Calculations on Bi<sub>Ti</sub> in η-Ti<sub>3</sub>Cu<sub>3</sub>O (1 in 12) with PBEsol yield a substitution energy of 2.23 eV.

Calculations on the (10-10) surface of Ba<sub>2</sub>SrS<sub>3</sub> (P-3m1, no. 164) (11.4 Å film) with PBEsol yield an electron affinity of 2.37 eV.

With r²SCAN, we obtain for Au<sub>Cu</sub> (next to 2 Cu and 10 Pd) in Pd<sub>5</sub>Cu<sub>3</sub> (Cmmm, no. 65) (1 in 12) a density of states within about 0.4 eV of the Fermi level of 0.867 states/eV per atom.

Calculations on the (110) surface of AuIn<sub>8</sub> (I4/mmm, no. 139) (13.9 Å film) with PET-MAD-S 1.6 (machine-learned potential) yield a surface energy of 0.32 J/m².

Calculations on WNi3 (P63/mmc) with r²SCAN yield an energy of formation of 0.01 eV per atom.

Calculations on In<sub>4</sub>BiSb<sub>3</sub>S<sub>8</sub> (R-3m, no. 166) with PBEsol yield an energy of formation of -0.38 eV per atom.

With HISS, we obtain for Mg<sub>2</sub>Pd (I4/mcm, no. 140) (remark: doubtful) a density of states within about 0.2 eV of the Fermi level of 0.211 states/eV per atom.

Calculations on Bi<sub>Mn</sub> (12-fold site) in Mn<sub>4</sub>N (Pm-3m, no. 221) (6.25% Bi) with rev-vdW-DF2 (remark: doubtful: the run may have ended in a false, metastable or unconverged electronic or spin state) yield a density of states within about 0.4 eV of the Fermi level of 1.229 states/eV per atom, a net spin moment of the cell of 0.009 μB and a largest spin moment on one atom of 0.000 μB.

Calculations on the (110) surface of MnRh<sub>2</sub>Ga (Fm-3m, no. 225) (4.2 Å film) with LDA (remark: doubtful) yield a net moment of 1.05 μB per atom.

Calculations on Li<sub>Zn</sub> (site 3 of 3) in Hg<sub>3</sub>Zn<sub>3</sub>S<sub>4</sub>Se<sub>2</sub> (Pmm2, no. 25) (1 in 6) with HSE06 yield a substitution energy of 0.60 eV.

With r²SCAN, we obtain for Hf<sub>2</sub>GaN (R3m, no. 160) a lattice constant a of 3.192 Å and a lattice constant c of 20.98 Å.

With PET-OMat-S (machine-learned potential), we obtain for Ni<sub>7</sub>Al (I4/mmm, no. 139) a shear modulus (Hill average) of 89.34 GPa, a Young's modulus (Hill average) of 232.8 GPa, an elastic constant C11 of 266.0 GPa, an elastic constant C12 of 161.1 GPa, an elastic constant C13 of 163.5 GPa and an elastic constant C33 of 265.6 GPa.

Calculations on C<sub>B</sub> in Pd<sub>2</sub>B (Pnnm, no. 58) (1 in 8) with WC (remark: doubtful: it includes the strain energy of another functional's geometry) yield a substitution energy of 1.89 eV.

With PBEsol, we obtain for the (100) surface of UOS (P4/nmm, no. 129) (7.5 Å film) (remark: doubtful) a work function of 3.90 eV.

Calculations on v<sub>Pt</sub><sup>×</sup> in Y<sub>3</sub>Pt<sub>4</sub>Ge<sub>4</sub> (C2/m, no. 12) (33-atom cell, from the pure elements) with vdW-DF2 (remark: doubtful: it includes the strain energy of another functional's geometry) yield a defect formation energy of 0.64 eV.

Calculations on a neutral Ge vacancy (site 6 of 6) in SnGe6Si (Cm) (32-atom cell, from the pure elements) with PBEsol yield a defect formation energy of 2.31 eV.

With HISS, we obtain for P<sub>Si</sub> (site 7 of 7) in SiC (Cm, no. 8) (14.3% P) a density of states within about 0.4 eV of the Fermi level of 0.052 states/eV per atom.

Calculations on Ru<sub>Ir</sub> in Cu3Au-type VIr<sub>3</sub> (1 in 24) with r2SCAN+rVV10 yield a density of states within about 0.4 eV of the Fermi level of 0.582 states/eV per atom.

With r2SCAN+rVV10, we obtain for v<sub>Zr</sub><sup>×</sup> in Zr<sub>2</sub>IrCo (R-3m, no. 166) (32-atom cell, from the pure elements) (remark: doubtful: it includes the strain energy of another functional's geometry) a defect formation energy of 3.13 eV.

With LDA, we obtain for v<sub>Se</sub><sup>×</sup> (site 6 of 6) in Mg<sub>3</sub>CdZn<sub>2</sub>Se<sub>6</sub> (Cm, no. 8) (36-atom cell, from the pure elements) (remark: doubtful: it includes the strain energy of another functional's geometry) a defect formation energy of 4.00 eV.

Calculations on YCuS<sub>2</sub> (Pnma, no. 62) with HSE06 yield a computed smallest direct gap of 2.850 eV.

Calculations on a sheet of MnTa2S6 (C2/m) (1 layer) with SOGGA yield a net moment of 0.13 μB per atom.

Calculations on Sc<sub>Y</sub> (next to 12 Cu, 1 Ga and 3 Y) in Y<sub>3</sub>Cu<sub>8</sub>Ga (Cm, no. 8) (1 in 9) with BEEF-vdW (remark: doubtful: it includes the strain energy of another functional's geometry) yield a substitution energy of 0.07 eV.

With MS-B86bl, we obtain for the (101) surface of TiNb<sub>2</sub>Mo<sub>3</sub> (P4/mmm, no. 123) (12.0 Å film) (remark: doubtful: it includes the strain energy of another functional's geometry) a surface energy of 2.83 J/m².